{"formula": "KNaGe₂As₂ (11-20)", "sg": "P3m1", "case": "film thickness 5.7 Å", "xc": "HSE06", "electron affinity [eV]": 2.32}
{"formula": "cesium lead zinc sulfide Cs₂PbZn₂S₄", "sg": "C2/m", "case": "(0 1 0) facet, film thickness 8.1 Å", "xc": "HSE06", "electron affinity [eV]": 1.97}
{"formula": "VTe2H", "sg": "R3m", "case": "sheet, 1 layer", "xc": "TASK", "electron affinity [eV]": 3.70}
{"formula": "ZnMoO4", "sg": "P2/c", "case": "(001) surface, 7.3 Å film", "xc": "r2SCAN+rVV10", "electron affinity [eV]": 5.27}
{"formula": "CrSCl", "sg": "Pmmn", "case": "isolated sheet, 1L", "xc": "HLE17", "electron affinity [eV]": 8.30}
{"formula": "TaO₂I", "sg": "Cmcm", "case": "isolated sheet, 2 layers thick", "xc": "rev-vdW-DF2", "electron affinity [eV]": 5.01}
{"formula": "vanadium niobium oxide VNbO₄", "sg": "I4₁/a", "case": "(0 0 1) facet, film thickness 10.1 Å", "xc": "r2SCAN", "electron affinity [eV]": 4.46}
{"formula": "barium zinc phosphide BaZnP", "case": "(010)-oriented film, film thickness ~12 Å, plane indexed on the ordered lattice, Hg replacing the outermost Zn atoms", "xc": "HSE06", "electron affinity [eV]": 2.96}
{"formula": "PdN2O6", "case": "sheet", "xc": "SCAN", "electron affinity [eV]": 5.34}
{"formula": "ZnInAsSe", "sg": "R3m", "case": "(11-20) surface, 12.5 Å film", "xc": "PBEsol", "electron affinity [eV]": 4.21}
{"formula": "aluminum niobium oxide AlNbO₄", "sg": "C2/c", "case": "(0 1 0) facet, film thickness 15.1 Å", "xc": "SOGGA", "electron affinity [eV]": 4.15}
{"formula": "calcium tin selenide CaSn₂Se₃", "sg": "C2/m", "case": "(0 1 0) facet, film thickness 12.7 Å", "xc": "r2SCAN", "electron affinity [eV]": 4.32}